At the DFT (PBEsol) level, triclinic AlGa$_{2}$Li$_{2}$Ge (No. 1) shows an E$_{form}$ of -0.20 eV/atom.